Calculated properties

When an O vacancy with 2 N in place of 2 O beside it near the interface of amorphous SiO$_2$ on amorphous InGaZnO$_4$ (1.3 angstroms inside the InGaZnO$_4$ (amorphous) from interface 1) is calculated with DFT-r2SCAN (remark: one site in one model; the glass itself may hold the carrier; the defect moves or rebonds away from this site; includes a wider rearrangement of the stack; an unsure charge correction; the same calculation in HSE06 missed its lab check), the transition level above valence band of amorphous InGaZnO4 (+6/+5) is 0.95 eV, the transition level above valence band of amorphous InGaZnO4 (+6/+3) is 0.56 eV and the transition level above valence band of amorphous InGaZnO4 (+5/+2) is 0.46 eV.
When N-on-O substitutional defect near the amorphous Al$_2$O$_3$/amorphous InGaZnO$_4$ heterointerface (interface 2, depth 6.6 Å into a-InGaZnO$_4$, CN(Ga) = 2, CN(In) = 1, CN(Zn) = 1) is calculated with DFT-r2SCAN (remark: one site in one model; the glass itself may hold the carrier; includes a wider rearrangement of the stack; not converged with the cell's size; an unsure charge correction; the same calculation in HSE06 missed its lab check), the transition level above valence band of amorphous InGaZnO4 (+5/-1) is 1.07 eV.